Crystal & Symmetry & Case & Method & Result \\
\hline
Ti$_{8}$C$_{5}$ & R$\bar{3}$m & - & PBEsol+SOC & density of states within about 0.4 eV of the Fermi level 0.505 states/eV per atom \\
AlZnCuMn & P4mm & - & PET-OMat-S (machine-learned potential) & shear modulus (Hill average) 56.59 GPa; Young's modulus (Hill average) 146.1 GPa; elastic constant C11 196.5 GPa; elastic constant C12 57.19 GPa; elastic constant C13 103.0 GPa; elastic constant C33 133.0 GPa \\
Bi$_{2}$Mg$_{2}$Sr & P$\bar{3}$m1 & - & r2SCAN+D3(BJ) & calculated smallest direct gap 1.137 eV \\
InY$_{2}$N$_{3}$ & P$\bar{3}$m1 & cell parameters taken from Sc$_{2}$InN$_{3}$ & r²SCAN & calculated smallest direct gap 2.006 eV \\